Simulation summary

Formula  Symmetry  System  Theory  Remark  Result  observed
HfAg  -  (001) film, about 13 Å thick, with Ti for the outermost Hf  r2SCAN  -  density of states within about 0.2 eV of the Fermi level 0.493 states/eV per atom; spin polarisation near the Fermi level -10.11 %; largest spin moment on one atom 1.119 μB  -
Bi3SbO2S4  #8  -  PBEsol  -  onset of strong absorption (10 per μm) 1.865 eV; reflectance at 589 nm 44.91 %; refractive index at 589 nm 4.803; extinction coefficient at 589 nm 1.096; refractive index at 193 nm 1.174; extinction coefficient at 193 nm 1.911  -
BaPtNiAl5  #44  (100) slab, 6.2 Å film  r2SCAN  -  mean distance to the nearest neighbour 2.559 Å; distance between the film's outermost nuclei 4.675 Å; shortest distance between two atoms 2.345 Å  -
Au12Ge  #204  (001) slab, 3.8 Å film  HSE06  doubtful: it includes the strain energy of another functional's geometry  surface energy 0.9 J/m2  -
chalcopyrite copper gallium sulfide  #122  -  TPSSh  -  calculated widest gap near the Fermi level 1.735 eV; calculated gap between filled and empty levels 1.735 eV  band gap 2.43 eV (chalcopyrite, 300 K)
SrCa2Zn2Ga2  #166  (11-20) slab, 6.7 Å film  r2SCAN  -  mean distance to the nearest neighbour 2.807 Å; distance between the film's outermost nuclei 5.681 Å; shortest distance between two atoms 2.528 Å  -
Ca2Ti2S5O  #42  -  PBEsol  doubtful: the cell and its end members may not have kept one structure  energy of mixing from CaTiO3 and CaTiS3 in the I4/mcm structure 49.42 meV/atom  -
Ba2SiO2S2  P21/m  (010) surface, 15.1 Å film  MS-PBEl  -  ionization energy 5.4 eV  -
Co4PdNi  #187  -  PBEsol+SOC  -  net moment 1.3 μB/atom  -
ScPtZn  #157  neutral Sc-on-Zn antisite, 27-atom cell, from the pure elements  MACE-MPA-0 (machine-learned potential)  -  defect formation energy -0.3 eV  -
Ti2NbRu6Al3  #12  neutral Al vacancy (site 2 of 2), 24-atom cell, from the pure elements  PET-MAD-S 1.6 (machine-learned potential)  -  defect formation energy 5.1 eV  -
iron tetranitride (FeN4)  #2  (110) slab, 5.3 Å film  MVS  -  density of states within about 0.2 eV of the Fermi level 0.419 states/eV per atom; spin polarisation near the Fermi level -46.22 %; largest spin moment on one atom 3.461 μB  -